At the HSE06 with spin–orbit coupling level, Sc2Te3 (Fddd) shows a undoped conductivity over relaxation time (a, 300 K) of 0.014 ×10¹⁸ per Ω m s, a undoped conductivity over relaxation time (a, 600 K) of 0.48 ×10¹⁸ per Ω m s, a undoped conductivity over relaxation time (a, 900 K) of 1.9 ×10¹⁸ per Ω m s, a undoped conductivity over relaxation time (b, 300 K) of 0.014 ×10¹⁸ per Ω m s, a undoped conductivity over relaxation time (b, 600 K) of 0.47 ×10¹⁸ per Ω m s and a undoped conductivity over relaxation time (b, 900 K) of 1.9 ×10¹⁸ per Ω m s.
According to HSE06 with spin–orbit coupling, LaZnSn (P63/mmc) has a undoped conductivity over relaxation time (a, 300 K) of 83 ×10¹⁸ per Ω m s, a undoped conductivity over relaxation time (a, 600 K) of 84 ×10¹⁸ per Ω m s, a undoped conductivity over relaxation time (a, 900 K) of 86 ×10¹⁸ per Ω m s, a undoped conductivity over relaxation time (c, 300 K) of 44 ×10¹⁸ per Ω m s, a undoped conductivity over relaxation time (c, 600 K) of 43 ×10¹⁸ per Ω m s and a undoped conductivity over relaxation time (c, 900 K) of 42 ×10¹⁸ per Ω m s.
According to r2SCAN+rVV10 and r2SCAN, Sr<sub>5</sub>SeS<sub>4</sub> (No. 12) has a strongest infrared line of 188 cm-1, a strongest infrared line's intensity of 822 km/mol, a total infrared intensity of 3181 km/mol and a highest polar longitudinal frequency of 282 cm-1.
At the r²SCAN level, YScSi<sub>2</sub>O<sub>7</sub> (No. 5) (remark: signs depend on the cell's orientation) shows an electrons' part of the Pockels coefficient (r32) of 0.19 pm/V, an electrons' part of the Pockels coefficient (r41) of -0.29 pm/V, an electrons' part of the Pockels coefficient (r43) of 0.17 pm/V, an electrons' part of the Pockels coefficient (r52) of -0.28 pm/V, an electrons' part of the Pockels coefficient (r63) of -0.27 pm/V and an electrons' part of the Pockels coefficient (r61) of -0.09 pm/V.